DFT results

CaCsI2Br (Pmmm), +1% biaxial strain in the (001) plane
functional: DFT (PBEsol)
longest Br bond length in the first coordination shell: 2.802 Å
strain along the (001) plane normal: -0.607 %

YbCrMnBi2 (P3m1), +3% biaxial strain in the (0001) plane
functional: DFT (PBE)
remark: 4f levels left out
theoretical band gap: 0.0 eV

CuPb2O3 (Immm)
functional: LAK
remark: doubtful: it includes the strain energy of another functional's geometry
ΔHf: -1.1 eV atom⁻¹

Ni3PdSi4 (Pm), +2% biaxial strain in the (100) plane, other dimensions held
functional: DFT (PBE)
density of states within about 0.2 eV of the Fermi energy: 0.338 states/eV per atom
half-trace of the in-plane stress tensor (compression negative): 6.130 GPa